| Formula | Symmetry | Case | Functional | Remark | Defect formation enthalpy ΔH_f [eV] |
|---|---|---|---|---|---|
| Sc5Si3 | P63/mcm | neutral scandium vacancy (8-fold site), 32-atom simulation cell, Si-rich chemical potentials | rVV10 | doubtful: it includes the strain energy of another functional's geometry | 1.37 |
| ordered Sc0.5In0.5N | C2/c | neutral native nitrogen interstitial, vs. pure elements, 32 atoms/cell | WC | doubtful: it includes the strain energy of another functional's geometry | 3.09 |
| Hf2NbMo3 | R-3m | neutral niobium-on-molybdenum antisite, vs. pure elements, 24 atoms/cell | MACE-MPA-0 (machine-learned potential) | - | 0.33 |
| BaAgBiS3 | P21/m | neutral barium-on-bismuth antisite, vs. pure elements, 24 atoms/cell | MS-B86bl | doubtful: it includes the strain energy of another functional's geometry | -2.69 |
| ordered GaP0.75Sb0.25 | P3m1 | neutral phosphorus vacancy (site 3 of 3), vs. pure elements, 32 atoms/cell | hybrid DFT (HSE06) | doubtful: it includes the strain energy of another functional's geometry | 3.47 |
| Zr2O | P-3m1 | neutral native oxygen interstitial, 27-atom simulation cell, O-rich chemical potentials | SevenNet-l3i5 (machine-learned potential) | doubtful: it relaxed to a cell whose proportions differ from the given one's by over 8% | -4.11 |
| Nb2MoCu | P4/mmm | neutral Nb-on-Cu antisite, 32-atom cell, from the pure elements | DFT (r2SCAN) | - | 0.27 |
| Ti2Si | P31m | neutral titanium vacancy (11-fold site), 27-atom simulation cell, Si-rich chemical potentials | DFT (r2SCAN) | - | 2.91 |
| Au2Ag7InSn2 | Amm2 | neutral tin vacancy (next to 6 Ag, 2 In and 4 Sn), vs. pure elements, 36 atoms/cell | DFT (PBEsol) | doubtful | -0.64 |
| RbAuF6 | R-3 | neutral fluorine vacancy, vs. pure elements, 24 atoms/cell | hybrid DFT (HSE06) | doubtful: two programs disagree under PBEsol | 1.52 |
| K2AuSb | Cmcm | neutral K interstitial, 32-atom cell, from the pure elements | hybrid DFT (HSE06) | doubtful: it includes the strain energy of another functional's geometry | 1.78 |
| ordered Sc0.5In0.375Al0.125N | Pm | neutral aluminum-on-indium antisite (site 2 of 3), vs. pure elements, 32 atoms/cell | MACE-MPA-0 (machine-learned potential) | - | -2.34 |
| Ge6SSe4Te | P1 | neutral native tellurium interstitial, vs. pure elements, 24 atoms/cell | DFT (PBEsol) | - | 2.42 |
| Mg2CdHg4Te7 | R3m | neutral Te vacancy (site 3 of 7), 42-atom cell, from the pure elements | hybrid DFT (HSE06) | doubtful: it includes the strain energy of another functional's geometry | 1.46 |
| Yb3Cu4Si4 | C2/m | neutral Yb-on-Cu antisite, 33-atom cell, from the pure elements | SG4 | doubtful: it includes the strain energy of another functional's geometry | 0.92 |
| SrNi2Sb2 | P4/nmm | neutral strontium vacancy, vs. pure elements, 30 atoms/cell | PET-OMat-S (machine-learned potential) | - | 3.19 |